First-principles data

Formula, Symmetry, Case, Method, Film's refractive index n at 227 nm, Film's extinction coefficient k at 227 nm
Pd7Ga2O10, "P2/m, No. 10", "gap: HSE06, wavelength: 227, period: 118, width: 35, height: 176", "r²SCAN, with independent particles", 2.33, 1.17